DFT results

formula & symmetry & functional & result \\
\hline
Co8 Ga2 In1 Ti2 Zn3 & I4/mmm, #139 & r2SCAN meta-GGA & reflectance at 589 nm 55.38 %; refractive index at 589 nm 3.750; extinction coefficient at 589 nm 3.325; refractive index at 193 nm 1.705; extinction coefficient at 193 nm 1.889 \\
Sc4PtNi2Ge & R-3m & r2SCAN meta-GGA & elastic constant C33 193.3 GPa; elastic constant C44 40.11 GPa; Poisson's ratio (Hill average) 0.345; longitudinal speed of sound in a polycrystal 5.001 km/s; transverse speed of sound in a polycrystal 2.431 km/s; elastic Debye temperature 316.9 K \\